First-principles data

Task: estimate the r²SCAN result for tetragonal SrRuH8 [I4mm].
Answer: magnetic moment 0.00 μB/atom

Task: estimate the r2SCAN+rVV10 result for triclinic Cs2S8O25 [P1].
Answer: magnetic moment 0.00 μB/atom